## MgAl₂O₄(100) surface in No. 227, spinel structure, 16.2 Å slab, relaxed in the 1×1 cell, a corrugated cut whose sides interlock by 0.22 Å, with O outermost on both sides, for the O atom 0.29 Å below the outermost atom
r2SCAN results
remark: the slab may have begun to change phase, so it may depend on the thickness
vertical shift from the bulk lattice site (positive towards the vacuum): -0.31 Å
in-plane shift Δr_∥ from the bulk lattice site: 0.69 Å
Bader charge: -1.65 e
shortest O-Al interatomic distance: 1.726 Å

## MgO in Fm-3m, (211) surface, 15.4 Å slab, relaxed in the 1×1 cell, cut between atomic planes 0.86 Å apart, with Mg and O outermost on both sides, for the O atom 1.06 Å below the outermost atom
r2SCAN results
vertical shift from the bulk lattice site (positive towards the vacuum): 0.15 Å
in-plane shift Δr_∥ from the bulk lattice site: 0.10 Å
Bader charge: -1.65 e
shortest O-Mg interatomic distance: 1.907 Å

## ZrC(211) surface in No. 225, 15.4 Å slab, relaxed in the 1×1 cell, a cut that shares one atomic plane's atoms between the two sides, with C outermost on one side and Zr on the other, on the side cut with C outermost, for the C atom 0.44 Å below the outermost atom
r2SCAN results
remark: may depend on the slab's thickness; a molecule has left the face, so the crystal has begun to decompose; r2SCAN probably overstates the clean faces' magnetism
vertical shift from the bulk lattice site (positive towards the vacuum): 0.14 Å
in-plane shift Δr_∥ from the bulk lattice site: 0.39 Å
Bader charge: -0.88 e
nearest-neighbor C-C distance: 1.283 Å
site-resolved magnetic moment: 0.00 μ_B

## NiSi₂, {100}-microfaceted close-packed step (A step) on the (111) surface, fluorite structure, unreconstructed, terrace ending in a whole Si-Ni-Si layer, one layer high, from the vicinal (113) surface with terraces 5.5 Å wide, third lowest-energy edge termination in PBEsol at midway chemical potentials, whose least coordinated atom is Ni with 4 neighbours, with 1 fewer Si atom per period than the crystal and its terraces would have, mean over the Si atoms with 9 neighbours within 2.80 Å
PBEsol results
displacement Δz from the ideal bulk site along the outward normal of the vicinal surface: -0.03 Å
mean bond strain with respect to the bulk crystal: -0.6 %

## Cu in Fm-3m, open step along [11-2] on the (111) surface, unreconstructed, one layer high, from the vicinal (465) surface with terraces 12.6 Å wide, for the Cu atom with 10 neighbours within 3.03 Å
PBEsol results
displacement Δz from the ideal bulk site along the outward normal of the vicinal surface: 0.05 Å
mean bond strain with respect to the bulk crystal: 0.0 %
occupied d-band center relative to the Fermi level: -2.67 eV

## Ir in No. 225, [010] step on the (100) surface, unreconstructed, one layer high, from the vicinal (501) surface with terraces 9.6 Å wide, mean over the Ir atoms with 8 neighbours within 3.25 Å
PBEsol results
displacement Δz from the ideal bulk site along the outward normal of the vicinal surface: -0.11 Å
mean bond strain with respect to the bulk crystal: -1.5 %
occupied d-band center relative to the Fermi level: -2.98 eV

## TiN in No. 225, kink site on a step edge running along [010] on the (100) face, unreconstructed, from the vicinal (21 -1 5) surface with kinks 10.5 Å apart and terraces 8.8 Å wide, the sort of kink that has 0.5 more N atoms than the crystal and its terraces would have, for the N atom with 3 neighbours within 2.53 Å
PBEsol results
displacement Δz from the ideal bulk site along the outward normal of the vicinal surface: -0.03 Å
mean bond strain with respect to the bulk crystal: -7.1 %

## RuAl in Pm-3m, step along [1-11] on the (110) surface, unreconstructed, one layer high, from the vicinal (6 5 -1) surface with terraces 13.4 Å wide, for the Al atom with 12 neighbours within 3.09 Å
PBEsol results
displacement Δz from the ideal bulk site along the outward normal of the vicinal surface: 0.02 Å
mean bond strain with respect to the bulk crystal: -0.1 %

## CoSi₂, {100}-microfaceted close-packed step (A step) on the (111) surface, fluorite structure, unreconstructed, terrace ending in a whole Si-Co-Si layer, one layer high, from the vicinal (223) surface with terraces 15.2 Å wide, second lowest-energy edge termination in PBEsol at midway chemical potentials, whose least coordinated atom is Si with 5 neighbours, stoichiometric, for the Si atom with 9 neighbours within 2.76 Å
PBEsol results
displacement Δz from the ideal bulk site along the outward normal of the vicinal surface: -0.01 Å
mean bond strain with respect to the bulk crystal: -0.8 %

## NiAl in No. 221, [1-11] step on the (110) surface, unreconstructed, one layer high, from the vicinal (6 5 -1) surface with terraces 12.9 Å wide, for the Al atom with 12 neighbours within 2.98 Å
PBEsol results
displacement Δz from the ideal bulk site along the outward normal of the vicinal surface: 0.19 Å
mean bond strain with respect to the bulk crystal: 1.4 %

## Ga₂O₃(100) surface in No. 12, β-gallia-type structure, axes b < c < a, β = 104°, 17.9 Å slab, relaxed in the 1×1 cell, cut between atomic planes 1.83 Å apart, with O outermost on both sides, for the Ga atom 0.89 Å below the outermost atom
r2SCAN results
vertical shift from the bulk lattice site (positive towards the vacuum): 0.08 Å
in-plane shift Δr_∥ from the bulk lattice site: 0.02 Å
Bader charge: 1.90 e
shortest Ga-O interatomic distance: 1.858 Å

## TiSi₂(011) surface in No. 70, C54 structure, axes b < a < c, 16.7 Å slab, relaxed in the 1×1 cell, cut between atomic planes 2.08 Å apart, with Ti and Si outermost on both sides, for the Ti atom 0.01 Å below the outermost atom
r2SCAN results
remark: r2SCAN probably overstates the clean faces' magnetism
vertical shift from the bulk lattice site (positive towards the vacuum): -0.07 Å
in-plane shift Δr_∥ from the bulk lattice site: 0.04 Å
Bader charge: 1.18 e
shortest Ti-Si interatomic distance: 2.506 Å

## Al₃Sc, B-steps, running along a close-packed direction with triangular microfacets, on the (111) surface, L12 structure, unreconstructed, one layer high, from the vicinal (221) surface with terraces 8.3 Å wide, second lowest-energy edge termination in PBEsol at midway chemical potentials, whose least coordinated atom is Al with 7 neighbours, with 0.33 fewer Sc atoms per period than the crystal and its terraces would have, mean over the Al atoms with 9 neighbours within 3.46 Å
PBEsol results
displacement Δz from the ideal bulk site along the outward normal of the vicinal surface: 0.18 Å
mean bond strain with respect to the bulk crystal: 1.0 %

## Mo in No. 229, [1-11] step on the (110) surface, unreconstructed, one layer high, from the vicinal (5 4 -1) surface with terraces 11.5 Å wide, mean over the Mo atoms with 10 neighbours within 3.25 Å
PBEsol results
displacement Δz from the ideal bulk site along the outward normal of the vicinal surface: -0.09 Å
mean bond strain with respect to the bulk crystal: -1.4 %
occupied d-band center relative to the Fermi level: -2.35 eV

## Au(100) surface in No. 225, 16.5 Å slab, relaxed in the 1×1 cell, cut between atomic planes 2.06 Å apart, for the Au atom 2.03 Å below the outermost atom
r2SCAN results
vertical shift from the bulk lattice site (positive towards the vacuum): -0.01 Å
in-plane shift Δr_∥ from the bulk lattice site: 0.00 Å
Bader charge: 0.04 e
nearest-neighbor Au-Au distance: 2.894 Å

## C(111) surface in No. 227, 18.5 Å slab, relaxed in the 1×1 cell, cut between atomic planes 1.54 Å apart, for the C atom 2.49 Å below the outermost atom
r2SCAN results
vertical shift from the bulk lattice site (positive towards the vacuum): 0.01 Å
in-plane shift Δr_∥ from the bulk lattice site: 0.00 Å
Bader charge: 0.00 e
nearest-neighbor C-C distance: 1.535 Å
site-resolved magnetic moment: 0.00 μ_B

## Pt2Si in I4/mmm, (100) surface, 15.8 Å slab, relaxed in the 1×1 cell, cut between atomic planes 1.97 Å apart, with Pt and Si outermost on both sides, for the Si atom 1.95 Å below the outermost atom
r2SCAN results
vertical shift from the bulk lattice site (positive towards the vacuum): 0.10 Å
in-plane shift Δr_∥ from the bulk lattice site: 0.00 Å
Bader charge: 1.60 e
shortest Si-Pt interatomic distance: 2.436 Å

## Al in No. 225, [010] step on the (100) surface, unreconstructed, one layer high, from the vicinal (501) surface with terraces 10.0 Å wide, for the Al atom with 6 neighbours within 3.41 Å
PBEsol results
displacement Δz from the ideal bulk site along the outward normal of the vicinal surface: -0.14 Å
mean bond strain with respect to the bulk crystal: -2.5 %

## Ta in No. 229, [001] step on the (110) surface, unreconstructed, one layer high, from the vicinal (320) surface with terraces 11.6 Å wide, for the Ta atom with 8 neighbours within 3.41 Å
PBEsol results
displacement Δz from the ideal bulk site along the outward normal of the vicinal surface: -0.28 Å
mean bond strain with respect to the bulk crystal: -3.4 %
occupied d-band center relative to the Fermi level: -1.55 eV

## RhAl(110) surface in No. 221, 16.8 Å slab, relaxed in the 1×1 cell, cut between atomic planes 2.10 Å apart, with Rh and Al outermost on both sides, for the Rh atom 2.22 Å below the outermost atom
r2SCAN results
vertical shift from the bulk lattice site (positive towards the vacuum): -0.05 Å
in-plane shift Δr_∥ from the bulk lattice site: 0.00 Å
Bader charge: -1.89 e
shortest Rh-Al interatomic distance: 2.526 Å

## W in Im-3m, kink in the step along [001] on the (110) surface, unreconstructed, from the vicinal (10 5 -1) surface with kinks 7.9 Å apart and terraces 6.7 Å wide, for the W atom with 12 neighbours within 3.28 Å
PBEsol results
displacement Δz from the ideal bulk site along the outward normal of the vicinal surface: 0.03 Å
mean bond strain with respect to the bulk crystal: -0.3 %
occupied d-band center relative to the Fermi level: -2.67 eV

## MoSi₂, [1-11] step on the (110) surface, C11b structure, unreconstructed, one layer high, from the vicinal (4 3 -1) surface with terraces 13.7 Å wide, third lowest-energy edge termination in PBEsol at midway chemical potentials, whose least coordinated atom is Mo with 5 neighbours, with 1 fewer Si atom per period than the crystal and its terraces would have, for the Mo atom with 5 neighbours within 3.13 Å
PBEsol results
displacement Δz from the ideal bulk site along the outward normal of the vicinal surface: -0.14 Å
mean bond strain with respect to the bulk crystal: -4.0 %
occupied d-band center relative to the Fermi level: -1.93 eV

## Co in No. 194, [1-100]-oriented open step edge on the (0001) face, unreconstructed, one layer high, from the vicinal (11-28) surface with terraces 4.9 Å wide, mean of two alternating steps, mean over the Co atoms with 8 neighbours within 2.92 Å
PBEsol results
displacement Δz from the ideal bulk site along the outward normal of the vicinal surface: -0.08 Å
mean bond strain with respect to the bulk crystal: -1.6 %
occupied d-band center relative to the Fermi level: -2.02 eV
site-resolved magnetic moment: 1.73 μ_B

## WSi2, step along [1-11] on the (110) surface, C11b structure, unreconstructed, one layer high, from the vicinal (2 1 -1) surface with terraces 5.9 Å wide, third lowest-energy edge termination in PBEsol at midway chemical potentials, whose least coordinated atom is W with 5 neighbours, with 1 fewer Si atom per period than the crystal and its terraces would have, for the W atom with 5 neighbours within 3.13 Å
PBEsol results
displacement Δz from the ideal bulk site along the outward normal of the vicinal surface: -0.20 Å
mean bond strain with respect to the bulk crystal: -3.8 %
occupied d-band center relative to the Fermi level: -2.06 eV